Calculated properties

With one-shot HSE06 on r2SCAN+rVV10 orbitals and geometries, we obtain for a free-standing (100) slab of tetragonal (P42/nmc) Hf₀.₅Zr₀.₅O₂ with 10 cation layers (indexed on a 3.6 × 3.6 × 5.2 Å cell, Hf and Zr in alternate planes, bare) (remark: this method missed its lab check; it may have no barrier to the lower form; only metastable; the k-mesh can miss a band edge) an ionisation energy (from the bulk band edge, mean of both faces) of 7.80 eV.
With harmonic transition-state theory on optB88-vdW//rev-vdW-DF2, we obtain for *CH₃CH(CH)NC(CH₃)NCH(CH)CH₃ + *O → *CH₃CH(C)NC(CH₃)NCH(CH)CH₃ + *OH on Co(0001) (remark: the same calculation in rev-vdW-DF2 missed its lab check on barriers) a log10 of the forward rate constant in s⁻¹ (200 °C, per site at unit coverages) of -0.6, a log10 of the forward rate constant in s⁻¹ (300 °C, per site at unit coverages) of 1.8, a log10 of the forward rate constant in s⁻¹ (400 °C, per site at unit coverages) of 3.5 and a log10 of the backward rate constant in s⁻¹ (300 °C, per site at unit coverages) of 3.5.
Calculations on initially clean Al(110) after adsorption of 8.9 O atoms per nm² (0.90 nm² cell) with r2SCAN+rVV10 (remark: a rebuilt layer, which a real surface needn't reach; from a provisional projection) yield a mean ICOHP of the intact back bonds to Al before the modification (surface Al bonded to 1 O of the added atoms) of -1.97 eV and a mean ICOHP of the intact back bonds to Al after the modification (surface Al bonded to 1 O of the added atoms) of -1.95 eV.
With PBEsol at r2SCAN's lattice, we obtain for a substitutional nitrogen impurity in silicon-I (charge -1, C3v symmetry) a mean distance from N to 3 Si neighbours (for the defect's N, 64-site cell, one k-point) of 1.841 Å.
With r2SCAN+rVV10, we obtain for a CoSi₂(001)/t-HfO₂(100)/CoSi₂(001) capacitor (P42/nmc film, Si-terminated electrodes) under short-circuit boundary conditions (8 cation planes thick, clamped to the polar phase's lattice, pseudocubic indices, fourfold axis in the plane along the polar phase's long axis, fluorite-type CoSi2 strained to fit the film, abrupt single-domain model, at the narrower of its two interfaces) (remark: not checked against measurements; the electrode is strained by up to 5.6%; the film's middle turned polar; the film reconstructed here) an areal density of contacts from the film's O to the electrode's Si of 7.6 per nm², a shortest length of contacts from the film's O to the electrode's Si of 1.69 Å, a mean length of contacts from the film's O to the electrode's Si of 1.69 Å, an areal density of contacts from the film's Hf to the electrode's Si of 30.6 per nm², a shortest length of contacts from the film's Hf to the electrode's Si of 2.93 Å and a mean length of contacts from the film's Hf to the electrode's Si of 3.06 Å.
Calculations on gaseous SnH(NH2)3 (name: triamidohydridotin) with binary-encounter-Bethe (BEB) theory on Hartree-Fock orbitals with an ωB97M-V threshold (remark: not checked against measurements) yield a total electron-impact ionization cross section at 70 eV of 11.7 Å², a total electron-impact ionization cross section at 100 eV of 11.3 Å², a total electron-impact ionization cross section at 200 eV of 8.97 Å², a total electron-impact ionization cross section at 500 eV of 5.25 Å² and a total electron-impact ionization cross section at 1000 eV of 3.17 Å².
With transition-state theory on r2SCAN+rVV10, we obtain for one triplet O2 molecule in carbon-doped oxide (SiCOH) with one CH3 for every three Si (amorphous Si₃₀C₁₀O₅₅H₃₀ model) (at one cell's bottleneck, in a ring of 8 Si and 8 O atoms, centred 1.38 Å from the nearest atom of the undisturbed glass, closest contact O to H 2.36 Å) (remark: not checked against measurements; the glass is a bond-switching model; the search can miss sites where the gas takes an electron or reacts; uncertain by an order of magnitude or more; a real film may be far more permeable) a log10 of the permeability in mol/(m s Pa) (that cell's, dilute gas, 25 °C) of -22.3, a log10 of the permeability in mol/(m s Pa) (that cell's, dilute gas, 200 °C) of -19.4 and a log10 of the permeability in mol/(m s Pa) (that cell's, dilute gas, 400 °C) of -17.9.
With LDA, we obtain for an antiparallel MoS₂/WS₂ van der Waals bilayer with stacking sequence AbA/CbC (bottom layer first) (sites lettered from the bottom, anions in capitals, strained to a common lattice, in an applied vertical field D/ε0, positive upward, atoms held fixed) (remark: not checked against measurements) an out-of-plane electronic polarizability per area over ε0 (slope of the potential step against the field) of 10.36 Å.
With r2SCAN + one-dimensional multiphonon theory with HSE06 coupling, we obtain for a pair made of a substitutional tin impurity at the hafnium site and an oxygen monovacancy in monoclinic hafnium oxide (on the O site with 3 Hf neighbours at a mean 2.08 Å, net spin 1 μB at charge +1 and 0 μB at charge 0) (remark: one charge is never the lowest (negative U); the host also self-traps holes; such values missed their lab check badly, and real capture can be far faster) a direct multiphonon capture cross-section at 300 K (hole capture at charge 0) of 1e-16 cm².
With rev-vdW-DF2, we obtain for the reaction CH3OH* + Cl* → CH3O* + HCl* on Ir(111) (remark: this method missed its lab check) an activation barrier from the separately adsorbed reactants of 1.37 eV.
With r2SCAN+rVV10, we obtain for Al₀.₇₅Sc₀.₂₅N, layered hexagonal, buckling suppressed by constraint, Ga dopant on 16.7% of cation sites (clamped to the wurtzite phase's (0001) plane at -2% biaxial strain, one quasi-random Al28Sc12Ga8N48 cell) an effective coordination number of Al of 3.1, a mean bond length of Al of 1.789 Å, an effective coordination number of Ga of 3.0, a mean bond length of Ga of 1.815 Å, an effective coordination number of Sc of 4.0 and a mean bond length of Sc of 1.999 Å.
With PBEsol ΔSCF on r2SCAN geometries, we obtain for a pair made of a substitutional aluminum impurity at the gallium site and a substitutional aluminum impurity at the gallium site in InGaZnO₄ (IGZO) (P2/m) (Ga and Zn ordered in rows, charge 0, atom: O with 2 Al at 1.83 Å and 1 Zn at 2.02 Å, 1.8 Å from the defect) (remark: such values missed their lab check) a core-level O 1s binding-energy shift (relative to the same site in the perfect crystal) of -0.08 eV and a core-level O 1s binding-energy shift (relative to the mean over O's sites in the perfect crystal) of 0.18 eV.